Computed values

Q: What does BLYP give for bismuth on the tin site ($\mathrm{Bi_{Sn}}$) in SnSi$_5$C$_6$ (space group P$\bar{4}$m2, tetragonal) (sublattice concentration 1/4) (remark: doubtful: it includes the strain energy of another functional's geometry)?
A: The substitution energy E$_{sub}$ is 3.28 eV.

Task: estimate the PBEsol result for a neutral indium monovacancy ($\mathrm{V_{In}}$) in Sc$_2$InAlN$_4$ (space group P4/mmm, tetragonal) (32-atom cell, μ$_i$ = μ$_i$(pure element)).
Answer: ΔE$_f$ 3.91 eV